Calculated properties

With HSE06 on r2SCAN geometries, we obtain for a Zn atom (bonded to 4 O; 3.56 Å from the defect) at an O vacancy (charge +2; the missing O was bonded to 1 In and 3 Zn; nearest metals Zn at 2.0 Å, Zn at 2.2 Å, Zn at 2.5 Å, In at 2.6 Å and In at 3.3 Å) in amorphous ternary oxide containing indium and zinc in a mole ratio of 1 to 5 (remark: such values missed their lab check; a learned potential made the glass) a C_Q(⁶⁷Zn) of 28.2 MHz.